VMnRh2 (Fm-3m) was studied in DFT-r2SCAN, where its D(E_F) equals 0.715 per eV per atom. Cr2S2Cl (#62) was studied in r²SCAN+rVV10, where its D(E_F) equals 0.465 per eV per atom. SrAg2Zn2 (#139) was studied in DFT-r2SCAN, where its D(E_F) equals 0.434 per eV per atom. Within DFT-r2SCAN, Sr3Ca3Cd2 (#123) is found to have a D(E_F) of 0.95 per eV per atom. Within DFT-r2SCAN, SrMnO4 (strontium manganate(VI)) (#141) is found to have a D(E_F) of 0.571 per eV per atom.